DFT results

- second intermediate in the aqueous cleavage of the Si-H bond of SiH(NH2)2-H (a cluster model of hydrogen-rich nitride or polysilazane) by HF2⁻, 3 further explicit waters, etchant at 1 mol/L, associative path; at this point: adduct: ωB97M-V/SMD//B3LYP-D4 Si(central)–H(leaving) Wiberg index 0.79, IAO partial charge of the central Si 1.32 e, partial charge on the leaving hydrogen from intrinsic atomic orbital analysis -0.30 e